B4 OZn, vacancy-mediated magnesium diffusion on the zinc sublattice, path: the lowest for long-range travel within one plane, charge -2 by PBEsol (remark: a rival form or path lies close; not checked against measurements) → lowest principal component of the activation elastic dipole tensor, transition state minus the orientation average of the ground state (positive if the crystal expands) -4.6 eV, intermediate principal value of the saddle-point elastic dipole tensor relative to the orientation-averaged ground state (positive = expansive) 0.3 eV, maximum eigenvalue of the elastic dipole difference P_saddle − ⟨P_gs⟩, with ⟨ ⟩ the average over orientations (positive = expansive) 2.0 eV
short-circuited Pt(111)/Hf0.5Zr0.5O2(001)/Pt(111) capacitor with a polar Pca2_1 film, 8 cation planes thick, ordered alloy, fcc Pt strained to fit the film, abrupt single-domain model, polarization counted from cubic fluorite, polarized from bottom to top, with one O moved from the film's outermost layer into the electrode at the top interface, one per 53 Å², neutral cell, planes counted from the interface that the polarization points away from by r2SCAN+rVV10 (remark: not checked against measurements; the electrode is strained by up to 5.7%) → plane-resolved DOS at E = E_F in cation plane no. 1 0.030 per eV per cation, plane-resolved DOS at E = E_F in cation plane no. 2 0.0021 per eV per cation, plane-resolved DOS at E = E_F in cation plane no. 3 0.00017 per eV per cation, plane-resolved DOS at E = E_F in cation plane no. 4 1.3e-05 per eV per cation, plane-resolved DOS at E = E_F in cation plane no. 5 2.2e-05 per eV per cation, plane-resolved DOS at E = E_F in cation plane no. 6 0.00033 per eV per cation
SiCl4 on an a-Si3N4 slab with 4.3 F and 4.3 NH groups per nm², coverage 0.86 per nm², intact by RPA@PBEsol//r2SCAN+rVV10 (remark: not checked against measurements; one small patch, and a learned potential made the glass; the surface is metastable, as it has a lower form) → electronic adsorption energy ΔE_ads, exothermic negative -0.33 eV
HCl attack on a Ga(OH)2(H2O)-OGa(OH)2(H2O) cluster representing Ga2O3 with Ga–O bond rupture in aqueous medium, 3 further explicit waters, etchant at 1 mol/L, its parts already together, a path on which the metal first binds the new group by r2SCAN-D4/SMD//B3LYP-D4 (remark: this method missed its lab check; the metal has fewer neighbors than in many solids, so may react far more easily than its film; the metal may hold too few waters; ωB97M-V's barriers on metals are below measured ones; forms with a further bridge, which can be much lower, were left out) → ΔG‡(25 °C, largest rise from reactants or any earlier minimum) 28.1 kJ mol⁻¹, lg(k/s⁻¹) per bond from Eyring theory at 25 °C and c(preassociated etchant) = 1 mol/L 7.9
PbCl2⁻ + Cl dissociation channel of electron attachment to an isolated PbCl3 molecule by ωB97M-V//ωB97X-D3(BJ) (remark: not checked against measurements) → thermodynamic threshold energy at 0 K -0.72 eV
reaction Ru(chd)(CO)* → Ru(CO)* + chd* on Ru(0001), chd: 1,3-cyclohexadiene by rev-vdW-DF2 (remark: close to its periodic image, so may depend on the cell's size; DFT didn't follow the whole path) → Ru-C bond length in the transition state (breaking bond) 2.84 angstrom, imaginary frequency of the transition state (magnitude, rigid slab) 73 cm⁻¹, Bader charge on the adsorbate in the transition state (net) -0.83 e, ZPE correction to E_a,fwd -0.01 eV
sinoite (N2OSi2), F_O–Va_Si complex, charge -1, spin 1, about C1 symmetry, nucleus: N with 2 Si at 1.68 to 1.69 Å, with the most spin by r2SCAN on HSE06 geometries (remark: in a test radical the isotropic part was over 25% off the all-electron value) → ¹⁴N Fermi contact hyperfine constant 34.6 MHz, b(¹⁴N) in A∥ = a + 2b 18.2 MHz
WC [P-6m2], interstitial Co by optB86b-vdW on r2SCAN geometries (remark: not checked against measurements) → heat of solution of Co from bulk cobalt 5.54 eV
fcc Ir [Fm-3m], Ti on Ir's site by PBEsol (remark: this method missed its lab check) → defect relaxation volume 0.2 Å³, biaxial strain coefficient of the formation energy, (111) plane, tensile strain positive -9 meV/%, strain derivative of the defect formation energy under uniaxial tension along [100] -2 meV/%
gas-phase dissociation GaCl(NMe3)⁻ → GaCl⁻ + NMe3 by ωB97M-V//ωB97X-D3(BJ) (remark: not checked against measurements; more diffuse functions might bind the anion more; the ion is at best metastable; a dipole-bound anion wouldn't show in this basis) → 0 K dissociation energy 0.27 eV
gas-phase dissociative ionization e⁻ + GeEt2Cl2 → GeEtCl2⁺ + C2H5 + 2 e⁻ by PBE0-D3(BJ)//ωB97X-D3(BJ) (remark: not checked against measurements) → thermodynamic threshold energy at 0 K 10.62 eV
second transition state in the aqueous cleavage of the Si-O bond of Si(CH2Cl)(OH)2-OSiH3 (a cluster model of a low-k film or a silane's monolayer) by HF with H3O⁺, 3 further explicit waters, etchant at 1 mol/L, its parts already together, associative path; at this point: H transfer by B3LYP-D4/C-PCM → d(Si–O) for the bond to the leaving group 1.821 angstrom, magnitude of the imaginary wavenumber 488 cm⁻¹
the asymmetric 38.2° tilt grain boundary about [111], (0 1 -1)/(-5 8 -3) in fcc Cu by r2SCAN + Landauer transport (remark: this method missed its lab check) → ASR (area-specific resistance) 0.187 fΩ m², average reflection probability R for electrons incident from the (0 1 -1) grain 19.1 %, average reflection probability R for electrons incident from the (-5 8 -3) grain 16.5 %, areal Landauer conductance 0.9491 ×10¹⁵ S/m²
8-formula-unit SrTiO3 perovskite supercell with 4 Ca substituted for Sr, one quasi-random cell, (001) film at +3% biaxial strain, space group Pm, pseudocubic axes a ≤ b, single domain at 0 K and fixed strain by PBEsol (remark: the same calculation in r2SCAN+rVV10 missed its lab check; the perovskite cell's tilts and polarity may come from its cation order; for one orientation of the dopants; the cell is polar, so this may be a frozen ferroelectric's response; omits the quantum motion that keeps real SrTiO3 non-polar) → directionally averaged static relative permittivity ε_r 41.3, out-of-plane static dielectric constant 47.1, total (electronic + ionic) dielectric constant along a 29.3, static ε_r along b 47.5, zero-frequency relative permittivity for E ∥ c 47.1
one Ni atom on unsupported 1T-PtSe2 monolayer with one missing Pt atom by HSE06+rVV10 on r2SCAN+rVV10 geometries (remark: the same calculation in r2SCAN+rVV10 missed its lab check; a much deeper state that heals the lattice may be missing; a lower state that displaces an atom of the sheet isn't counted) → binding strength at the deepest site, measured from the isolated atom (positive if bound) 4.11 eV
gaseous RuCl2(CO)⁺, quartet, cation of: carbonyldichlororuthenium by PBE0-D3(BJ)//ωB97X-D3(BJ) (remark: a ground state's spin is unsure) → change in electronic energy from quartet to doublet 0.20 eV
CHF3 adsorbed on hydroxylated hexagonal La2O3(0001) with 10.0 OH per nm², coverage 0.83 per nm², intact by ωB97M-V//r2SCAN+rVV10 (remark: not checked against measurements; one of several forms of this termination; the surface is metastable, as it has a lower form) → electronic adsorption energy ΔE_ads, exothermic negative -0.45 eV
pristine Mo(110), Mo atom (bonded to 6 C, and to Mo of the surface) of intact adsorbed Mo(CO)6, coverage 0.89 per nm² by RPBE ΔSCF on r2SCAN+rVV10 geometries (remark: its lab check passed, but had no case like this; partly dissociated, with a bond stretched by over 18%; less sure for a transition metal in a compound) → Mo 3d5/2 core-level binding energy (CLBE, Fermi-level reference, aligned to one measured peak) 228.06 eV, ΔBE(Mo 3d5/2) vs. the substrate peak 0.17 eV
gas-phase dissociation Co(CO)(NO)(SMe2) → Co(NO)(SMe2) + CO by r2SCAN-D4//ωB97X-D3(BJ) (remark: not checked against measurements) → BDE at 0 K 2.18 eV
HF attack on a Si(OH)F2-OSiH3 cluster representing SiO2 with Si–O bond rupture in aqueous medium, 3 further explicit waters, etchant at 1 mol/L, associative path by DLPNO-CCSD(T)/CBS//B3LYP-D4 plus ωB97M-V/SMD solvation (remark: this method missed its lab check) → ΔG‡(25 °C, largest rise from reactants or any earlier minimum) 46.0 kJ mol⁻¹, log10(k_Eyring/s⁻¹) per bond at 25 °C with 1 mol/L etchant 4.7
a-HfO2, one H2 molecule, at one cell's lowest site, centred 2.1 Å from the nearest atom of the undisturbed glass, closest contact H to O 1.97 Å by r2SCAN on r2SCAN+rVV10 geometries (remark: not checked against measurements; a learned potential made the glass; for the intact gas, which may also react with the glass) → solution energy (relative to the free gas, negative if bound) 0.51 eV
low-density non-crystalline InGaZnO4 (mass density 5.53 g/cm³), Zn atom (bonded to 4 O; 2.97 Å from the defect) at interstitial H (charge -1; as H on metal; nearest metals Zn at 1.6 Å, Ga at 2.0 Å, Zn at 3.0 Å, Zn at 3.1 Å and In at 3.2 Å) by r2SCAN (remark: such values missed their lab check; a learned potential made the glass; usually not the lowest form at this charge) → ⁶⁷Zn NQCC (C_Q) -21.6 MHz, η (EFG) 0.69
amorphous 10:1:1 indium-gallium-zinc oxide, O atom (neighbours Zn at 1.94 Å (which has 4 O), Ga at 1.99 Å (5 O), In at 2.19 Å (6 O), In at 2.37 Å (6 O); 1.52 Å from the defect) at an O vacancy (charge +2; the missing O was bonded to 3 In and 1 Zn; nearest metals Zn at 2.1 Å, In at 2.2 Å, In at 2.3 Å, In at 2.3 Å and Ga at 3.4 Å) by HSE06 on r2SCAN geometries (remark: such values missed their lab check; a learned potential made the glass) → ¹⁷O QCC (C_Q) -2.10 MHz, η (EFG) 0.84
Si2Ti [Cmcm], V_TiV_Si by r2SCAN (remark: not checked against measurements; a lower path may exist) → a-axis migration volume 1.2 Å³, Vineyard attempt frequency along a 61 THz, absolute value of the saddle-point imaginary phonon frequency for diffusion along a 4.2 THz